First-principles data

NH2/H-terminated Si(100)-(2×1) (one of each per dimer, all NH2 on the same side of the dimer row), reaction N-H* + ZrCp(NMe2)3 → N-Zr(C5H5)(NMe2)2* + HNMe2 (first ligand exchange), calculated in a cell of 1.18 square nanometers; r²SCAN+rVV10 (remark: its k-points omit Γ, so the gap may be too wide); highest occupied level of the slab (before the step, relative to vacuum): -4.53 eV; lowest unoccupied level of the slab (before the step, relative to vacuum): -3.01 eV; highest occupied level of the slab (after the step, with any gaseous product gone, relative to vacuum): -4.11 eV
α-cristobalite SiO2(101) with 4.9 single silanols per nm², reaction La-O-H* + SiCl4 → La-O-SiCl3* + HCl (next cycle's ligand exchange; following O-H* + LaCp3 → O-La(C5H5)2* + CpH and then O-La(C5H5)2* + H2O → O-La(C5H5)(OH)* + CpH and then O-La(C5H5)(OH)* + H2O → O-La(OH)2* + CpH; the grafted La is bonded to two O and two OH of the surface), 1.63 nm² cell; r²SCAN+rVV10 (remark: the starting surface has a lower form); highest occupied level of the slab (before the step, relative to vacuum): -7.07 eV; lowest unoccupied level of the slab (before the step, relative to vacuum): -1.37 eV; highest occupied level of the slab (after the step, with any gaseous product gone, relative to vacuum): -7.48 eV; lowest unoccupied level of the slab (after the step, with any gaseous product gone, relative to vacuum): -1.75 eV
(100) surface of Si0.5Ge0.5 in the 2×1 reconstruction with one H at each end of every dimer, etch step (*Ge)(*Si)SiH2 → the surface without it + SiH2(g) (SiH2 leaving; once the site has reacted with 1 H2), at the Si that starts bonded to H at 1.49, H at 1.49, Si at 2.35 and Ge at 2.39 Å, whose 2.39 Å bond breaks, whose 2.35 Å bond breaks, 1.22 nm² cell; r²SCAN+rVV10 (remark: its k-points omit Γ, so the gap may be too wide; one random arrangement of the alloy); highest occupied level of the slab (before the step, relative to vacuum): -5.06 eV; lowest unoccupied level of the slab (before the step, relative to vacuum): -3.32 eV; highest occupied level of the slab (after the step, with any gaseous product gone, relative to vacuum): -5.17 eV; lowest unoccupied level of the slab (after the step, with any gaseous product gone, relative to vacuum): -4.48 eV
β-Si3N4(0001) with 6.0 Si-H and 6.0 NH per nm², etch step (*N)2(*NH)SiH + HCl(g) → (*N)2(*NH)SiCl + H2(g) (HCl replacing H), computational cell spanning 1.50 nm² in the surface plane; r²SCAN+rVV10; highest occupied level of the slab (after the step, with any gaseous product gone, relative to vacuum): -5.35 eV; lowest unoccupied level of the slab (after the step, with any gaseous product gone, relative to vacuum): -0.79 eV; change in the cell's outward dipole (after the step, with any gaseous product gone, from the surface before the step): -0.16 e Å